First-principles data

Task: estimate the MACE-MPA-0 (machine-learned potential) result for MgCd₂Te₃ (No. 36) (-1.5% uniaxial strain parallel to [001]).
Answer: E_strained − E_unstrained 1.214 meV atom⁻¹ and uniaxial stress σ (positive in tension) -0.709 GPa

Task: estimate the PBEsol+U result for ZnSe (zinc selenide) (+3% strain along [111], no Poisson relaxation).
Answer: E_strained − E_unstrained 5.941 meV atom⁻¹ and uniaxial stress σ (positive in tension) 3.320 GPa

Q: What does DFT-r2SCAN give for La₂O₂Te (lanthanum oxytelluride) (No. 139) (+1.5% uniaxial strain parallel to [110])?
A: The E_strained − E_unstrained is 1.892 meV atom⁻¹ and the uniaxial stress σ (positive in tension) is 1.877 GPa.

Task: estimate the optB88-vdW result for SnGeSe₄ (No. 12) (biaxially strained by -1.5% in the (100) plane).
Answer: E_strained − E_unstrained 3.842 meV atom⁻¹ and mean in-plane stress (negative in compression) -1.676 GPa

Q: What does DFT-PBEsol give for MgCN₂ (magnesium cyanamide) (No. 166) (+3% uniaxial strain parallel to [0001])?
A: The E_strained − E_unstrained is 10.41 meV atom⁻¹ and the uniaxial stress σ (positive in tension) is 10.51 GPa.

Q: What does DFT-PBEsol give for Sc2InAl2N5 (R-3m) (-3.6% biaxial strain in the (0001) plane, other dimensions held)?
A: The E_strained − E_unstrained is 51.80 meV atom⁻¹ and the mean in-plane stress (negative in compression) is -23.86 GPa.

Q: What does r²SCAN+D3(BJ) give for In₄Al₂AsSb₅ (No. 156) (biaxially strained by +2% in the (0001) plane)?
A: The E_strained − E_unstrained is 8.009 meV atom⁻¹ and the mean in-plane stress (negative in compression) is 1.968 GPa.

Task: estimate the DFT-r2SCAN result for GeSi₅ (No. 119) (-2.4% strain along [001], no Poisson relaxation).
Answer: E_strained − E_unstrained 6.140 meV atom⁻¹ and uniaxial stress σ (positive in tension) -3.966 GPa

Task: estimate the PET-OMat-S (machine-learned potential) result for Ba₂Au (No. 164) (+1.5% shear, axes [112̄0] and [0001]).
Answer: E_strained − E_unstrained -0.699 meV atom⁻¹ and shear stress component -0.211 GPa

Q: What does PET-OMat-S (machine-learned potential) give for InAl₂P₃ (No. 119) (biaxially strained by +2% in the (001) plane)?
A: The E_strained − E_unstrained is 5.942 meV atom⁻¹ and the mean in-plane stress (negative in compression) is 2.085 GPa.

Task: estimate the DFT-PBEsol result for PbTiF₆ (No. 225) (+1.5% uniaxial strain parallel to [001]).
Answer: E_strained − E_unstrained 1.706 meV atom⁻¹ and uniaxial stress σ (positive in tension) 1.740 GPa

Q: What does PET-OMAD-S+D3(BJ) (machine-learned potential) give for InTe (R-3m) (-2.4% biaxial strain in the (0001) plane)?
A: The E_strained − E_unstrained is 7.781 meV atom⁻¹ and the mean in-plane stress (negative in compression) is -1.607 GPa.